compound & space group & case & method & result \\
\hline
B2 C8 Hg1 N8 & P$\bar{3}$m1 & free-standing 2D crystal, 2 layers & rVV10 & EA 5.43 eV \\
ZrSe2Br2 & C2/m & Cl substituting for Br, 1 in 12 & RS-DDH & calculated largest eigenvalue gap in the neighborhood of the Fermi level 2.372 eV; calculated HOMO-LUMO gap 2.372 eV \\